Calculated properties

crystal & space group & method & result \\
\hline
Ca2Pd2In & C2/c & r2SCAN & C46 3.2 GPa \\
Ni4ZnB & Immm & r2SCAN & unscreened Drude plasma energy 3.60 eV; minimum unscreened plasma energy over polarizations 3.21 eV; ħω of the lowest plasmon 15.14 eV; −ε′/ε″ (633 nm) 0.63; solar-weighted absorptance of an optically thick sample 34 %; luminous transmittance T_lum for a 10 nm thin film 31 % \\
NbVMoFe & F-43m & r2SCAN & CIELAB lightness 81; a* value 2; colour coordinate b* 1; colour coordinate C* (CIELAB) 2 \\
C14H18BrNOS & P21 & r2SCAN+rVV10 & splitting of the top two valence bands 0.00 eV \\
ThRuIn & C2/m & r2SCAN & density of states at the Fermi level 0.44 per eV per atom \\
Ac2O2Se & P-3m1 & r2SCAN & conduction-band effective mass 0.44 m₀ \\
Yb(O2)F2 & C2/m & r2SCAN+rVV10 & effective hole mass along a direction tilted 16° from the normal to the a–b plane 2.3 m₀; hole effective mass along the b axis 8.9 m₀; effective hole mass along a direction 16° from the a axis 38 m₀ \\
Mg2AlO2(BO3) & Pbam & r2SCAN & ΔE_hull 3 meV/atom; cohesive energy E_c 6.07 eV/atom; density ρ 3.44 g/cc \\